With ωB97X-D3(BJ), we obtain for the transition state of the gas-phase ligand exchange Ru(Me-amd)2(CO)2 + Si2H6 → RuH(Me-amd)(CO)2 + CH3NC(CH3)N(CH3)SiH2SiH3 (singlet path, step 1 of 2; Me-amd: N,N'-dimethylacetamidinate) a silicon–nitrogen distance for the bond that the reaction forms of 2.75 Å and a Si-N MBO (bond formed on reaction) of 0.06.
With B3LYP-D4/C-PCM, we obtain for the fifth transition state in the aqueous cleavage of the Si-N bond of Si(NH2)3-NHCH3 (a cluster model of SiCN) by HF with H3O⁺ (3 further explicit waters, etchant at 1 mol/L, its parts already together, associative path; at this point: Si-N breaks) a Si–N(leaving group) distance of 2.908 Å and an imaginary frequency (absolute value) of 114 cm^-1.
Calculations on the third activated complex formed as HF breaks the Si–N bond of Si(NHSiH₃)(NH₂)₂-NHSiH₃ (a cluster mimicking silicon nitride) in aqueous solution (3 further explicit waters, etchant at 1 mol/L, associative path; at this point: H transfer) with B3LYP-D4/C-PCM yield a Si–N(leaving group) distance of 2.011 Å and an imaginary frequency (absolute value) of 355 cm^-1.
With B3LYP-D4/C-PCM, we obtain for the 2nd Si-N scission intermediate (Si nitride model cluster: Si(NH₂)₂F-NHSiH₃, etchant: H₂SO₄, solvent: water) (3 further explicit waters, etchant at 1 mol/L, its parts already together, associative path; at this point: adduct) a Si–N(leaving group) distance of 1.694 Å, a Si-O bond length (entering group) of 1.812 Å and a ∠(new ligand–central atom–leaving group) of 92 deg.
Calculations on the fourth transition state in the aqueous cleavage of the Si-N bond of Si(NH2)3-N(SiH3)2 (a cluster model of silicon nitride) by water (helped by NH3) (3 further explicit waters, etchant at 1 mol/L, associative path; at this point: H transfer) with B3LYP-D4/C-PCM yield a Si–N(leaving group) distance of 1.972 Å and an imaginary frequency (absolute value) of 1162 cm^-1.
With ωB97X-D3(BJ), we obtain for the reactant complex of the gas-phase reaction Si(CH3)3(N(CH3)2) + SiF(OH)(OSiH3)2 → Si(CH3)3(OSiF(OSiH3)2) + HN(CH3)2 (singlet; second reactant: a molecular model of a silanol beside a fluoride; surface modeled: silica) a Si-N bond length (bond that breaks during the reaction) of 1.77 Å, a Si-N Mayer bond order (bond broken by the reaction) of 0.93, a H-O bond length (bond that breaks during the reaction) of 1.01 Å, a H-O Mayer bond order (bond broken by the reaction) of 0.83, a silicon–oxygen distance for the bond that the reaction forms of 3.55 Å and a Si-O MBO (bond formed on reaction) of 0.03.
With B3LYP-D4/C-PCM, we obtain for the second intermediate in the aqueous cleavage of the Si-N bond of Si(OSiH3)3-NHSiH3 (a cluster model of silicon oxynitride) by HF (3 further explicit waters, etchant at 1 mol/L, associative path; at this point: adduct) a Si–N(leaving group) distance of 1.951 Å, a Si-F bond length (entering group) of 1.725 Å and a ∠(new ligand–central atom–leaving group) of 178 deg.
With PBE0-D3(BJ), we obtain for gaseous Si(NMe2)3(OSiH3) a Si-L bond length (L bound through N) of 1.708 Å, a Si-L bond length (L bound through O) of 1.648 Å, an intrinsic atomic orbital charge on the central Si of 1.57 e and a net Bader charge on the Si center of 3.19 e.